formula  space group  case  method  remark  result
TiMn$_3$Ir$_2$Al$_2$  No. 115  Ti-site W, 1 of 4 replaced  DFT (PBEsol)  doubtful  mean density of states in a window of roughly ±0.4 eV centred on E$_F$ 0.525 states/eV per atom; spin polarization near the Fermi level 65.79 %; total magnetization of the cell 6.177 μ_B; largest single-site spin moment (m$_{max}$) 2.677 μ_B
Sc$_4$AsSb$_2$Bi  No. 10  neutral vacant Sb site (site 2 of 2), 32-atom supercell  DFT-LDA  -  mean density of states in a window of roughly ±0.4 eV centred on E$_F$ 0.320 states/eV per atom